[PBEsol ΔSCF on r²SCAN+rVV10 geometries] bare Ru(0001) surface, surface Ru atom (bonded to H and 9 Ru, and to C of the adsorbate; level with the adsorbate-free surface's top heavy atom) beside reacted EtI (split into C2H5 (on Ru) and I (on Ru)), surface coverage 0.99 nm⁻² (remark: its lab check passed, but had no case like this; other products may be lower): binding energy of the Ru 3d5/2 photoemission line (zero at the Fermi level, calibrated using one measured line) = 279.80 eV, Ru 3d5/2 chemical shift referenced to the substrate's own Ru 3d5/2 line = -0.19 eV